Crystal  Symmetry  Case  Method  Result
SrMgSCl$_{2}$  #10  -  rVV10  ΔH$_{f}$ -2.16 eV/atom
Ni2CoCuSn4  P-3m1  -  MACE-MPA-0 (machine-learned potential)  ΔH$_{f}$ -0.13 eV/atom
Bi$_{2}$RuTiO$_{6}$  #12  external pressure of 16 GPa  PBEsol  cell volume per atom 11.3 Å^3/atom
Re$_{3}$Pt$_{12}$Cu  #123  -  PBEsol  ΔH$_{f}$ 0.01 eV/atom